Calculated properties

[HSE] ordered Hf0.5Zr0.5O2 (space group Pc), defect pair of a W dopant on a Hf site and a N dopant on an O site, polar orthorhombic phase, Hf and Zr in alternate (001) planes, charge 0, spin 1/2, on the O site with 2 Hf and 1 Zr at a mean 2.11 Å, about C1 symmetry, nucleus: W with 1 N at 1.77 Å and 5 O at 1.99 to 2.30 Å, part of the defect and with the most spin (remark: transition-metal guests' couplings missed their lab check; much of the isotropic part may be the PAW potential's error; the PAW potential made test molecules' isotropic parts too large; the orbital term is left out, and may be large; the isotropic part lacks core polarization; in a test radical the isotropic part was over 25% off the all-electron value): principal ¹⁸³W hyperfine value (smallest in size) = -151 MHz, principal ¹⁸³W hyperfine value (middle in size) = -154 MHz, principal ¹⁸³W hyperfine value (largest in size) = -259 MHz